| crystal | symmetry | system | functional | electronic density of states near the Fermi level (within about 0.4 eV) [states/eV per atom] |
|---|---|---|---|---|
| HgCs2F5 | P4/mmm | neutral F vacancy (6-fold site), calculated in a cell of 32 atoms | HSE06 | 0.357 |